Calculations on Sr(BrO3)2·H2O (C2/c) with r²SCAN yield a volume per atom of 13.2 Å³ per atom.

With r²SCAN, we obtain for La2Rh3CuGe4 (P-4m2) a density of electronic states at εF of 0.63 per eV per atom.

Calculations on C13H8Br3CuN2O (Pc) with r2SCAN+rVV10 yield a ratio of bulk to shear moduli (K/G) of 2.56, a longitudinal speed of sound of 3.08 km/s, a shear wave velocity of 1.56 km/s, a mean sound velocity vm of 1.75 km/s, a Debye characteristic temperature of 228 K and an amorphous limit of the lattice thermal conductivity of 0.66 W/m·K.

With r2SCAN+U, we obtain for YBi2NiO6 (R3) a Néel temperature of 50 K, a mean-field transition temperature TMF of 101 K, a Curie–Weiss temperature of 101 K and a width of the magnon spectrum of 26 meV.